Computed values

MnCdCl4, isolated sheet, uniaxially strained in-plane by +2%, normal to a shortest lattice vector by GGA-PBEsol => a 3.692 Å, lattice parameter b 6.596 Å, mean nearest-neighbor separation 2.543 Å, thickness excluding van der Waals radii 2.816 Å, shortest Cd–neighbor distance in the first coordination shell 2.605 Å, longest Cd–neighbour distance in the first coordination sphere 2.653 Å
TaHf2C3 in C2/m, No. 12 by r²SCAN => a 16.82 Å, lattice parameter b 3.231 Å, unit-cell edge length c 5.596 Å, density 13.29 g/cm³, mean nearest-neighbor separation 2.273 Å